Computed values

Task: estimate the PET-OMat-S (machine-learned potential) result for Os3V2 in I4/mmm.
Answer: maximum zone-centre phonon frequency ω_max of the modelled cell 296.8 cm^-1

Q: What does DFT-r2SCAN give for WBaSe4 in I4_1/amd ((001) in-plane biaxial strain of +2%) (remark: without LO-TO splitting)?
A: The ω_max(Γ) is 319 cm^-1.

Q: What does r²SCAN+D4 give for CaO2 (calcium peroxide) in C2/c (uniaxially strained by +2% along [010])?
A: The atomic volume is 12.3 A^3/atom.

Task: estimate the WC result for CoHf4Si in I422 (at the lattice parameters of Ta4CoSi).
Answer: DOS within ~0.2 eV of EF 0.837 states/eV per atom

Q: What does DFT-r2SCAN give for Al4CuPtRh2 in R-3m (remark: without LO-TO splitting)?
A: The ω_max(Γ) is 328 cm^-1.

Q: What does PET-OMat-S (machine-learned potential) give for Hf4Te3Se in C2?
A: The ΔHf is -0.73 eV per atom.

Task: estimate the DFT-HSE06 result for Fe2Mn in Cmcm.
Answer: calculated energy band gap 0.00 eV

Task: estimate the DFT (LDA) result for CuAuK2Se2 in C2/m.
Answer: ΔHf -0.66 eV per atom

Task: estimate the DFT-HSE06 result for AlCrBi2O6 in R3 (at the lattice parameters of Bi2CrGaO6).
Answer: calculated energy band gap 3.63 eV

Task: estimate the DFT (LDA) result for GaAgSc in P-6m2.
Answer: bulk modulus 106 GPa

Q: What does MS-B86bl give for Au8PtNi in P4/m?
A: The ΔHf is 0.04 eV per atom.

Experimentally, unstrained BAs (F-43m) has a density of 5.22 g/cm³.
Task: estimate the DFT-r2SCAN result for c-boron arsenide ((110) in-plane biaxial strain of -1%).
Answer: calculated density 5.283 g/cc, mean nearest-neighbor separation 2.055 Å, shortest As nearest-neighbour distance 2.055 Å, longest As–neighbour distance in the first coordination sphere 2.067 Å and (110) out-of-plane strain 0.286 %